- Ca₂AgPt₃ (No. 166): HSE06 second-order elastic constant C33 176.8 GPa, second-order elastic constant C44 38.12 GPa, Poisson's ratio (Hill) 0.319, longitudinal acoustic velocity (polycrystalline average) 4.036 km s⁻¹, speed of sound (shear waves, polycrystal) 2.083 km s⁻¹, θD from the mean sound velocity 258.3 K
- WMoRuNi (No. 47): HSE06 minimum optical phonon frequency ω_min at the Γ point (imaginary modes negative) 128.3 cm⁻¹
- RbAgH₂Cl₄ (No. 23): r²SCAN minimum optical phonon frequency ω_min at the Γ point (imaginary modes negative) -29.49 cm⁻¹, ε∞ (isotropic average) 2.728, long-wavelength refractive index n∞ averaged over polarisation directions 1.651
- HfRuCoSi (No. 216): r²SCAN magnetic moment 0.25 μB/atom
- Si₃C (No. 164), +1% uniaxial strain along [11-20]: GGA-PBEsol (remark: without LO-TO splitting) highest optical phonon frequency at Γ 732 cm⁻¹
- W₂Co (No. 140): revTPSS (remark: doubtful: it includes the strain energy of another functional's geometry) formation enthalpy 0.01 eV atom⁻¹
- Li₃AgCl₄ (No. 121): OFR2 volume per atom 21.0 Å3/atom
- ScCoNiB₂ (No. 119): r²SCAN phonon contribution to the basal-plane electrical resistivity at 300 K 12.79 micro-ohm cm, 300 K lattice-scattering resistivity along c 6.609 micro-ohm cm, λe-ph 0.276, electron MFP at 300 K 11.19 nm
- Hg₂Cd₂Se₃Te (No. 6), +1.5% biaxial strain in the (100) plane: Stillinger-Weber (force field) (remark: without LO-TO splitting) highest optical phonon frequency at Γ 236 cm⁻¹
- Ba₂Y₂O₅ (No. 12): r²SCAN volume per atom 17.4 Å3/atom
- La₃AlO (No. 221): LDA formation enthalpy -1.49 eV atom⁻¹
- Na2In2OSe3 (C2): HSE06 (remark: without LO-TO splitting) highest optical phonon frequency at Γ 535 cm⁻¹
- Ru₅Pt (No. 187): rev-vdW-DF2 computed band-gap energy 0.00 eV
- Ga₇As₆Sb (No. 119): GGA-PBEsol volume per atom 23.5 Å3/atom
- delafossite ScCuO2 (R-3m), +1.5% biaxial strain in the (11-20) plane, other dimensions held: MACE-MPA-0 (machine-learned potential) minimum optical phonon frequency ω_min at the Γ point (imaginary modes negative) 119.9 cm⁻¹
- TaNb₂Sn₃Se₆ (No. 189): MACE-MPA-0 (machine-learned potential) formation enthalpy -0.66 eV atom⁻¹
- Sc₄PdNi₂Cu (No. 166), +1.5% shear strain between [0001] and [1-100]: r²SCAN (remark: without LO-TO splitting) highest optical phonon frequency at Γ 263 cm⁻¹
- Nb5TiCN5 (P3m1): GGA-PBEsol incompressibility 316 GPa
- MgLaCuP2 (P3m1): PBE0 computed band-gap energy 1.70 eV
- AlB₂P₂As (No. 119), -1% biaxial strain in the (001) plane: evGW0@r²SCAN computed band-gap energy 1.33 eV
- Mg₂TeO₅ (No. 63): GGA-PBEsol (remark: without LO-TO splitting) highest optical phonon frequency at Γ 818 cm⁻¹
- Cs₃RbNi₂O₄ (No. 38): r²SCAN50 magnetic moment 0.40 μB/atom
- Hf2RuN3 (Immm), on the lattice of Hf2NbN3: PET-MAD-S 1.6 (machine-learned potential) (remark: without LO-TO splitting) highest optical phonon frequency at Γ 498 cm⁻¹
- HfTi₃C₄ (No. 65), on the lattice of NbTi3C4: HSE06 computed band-gap energy 0.00 eV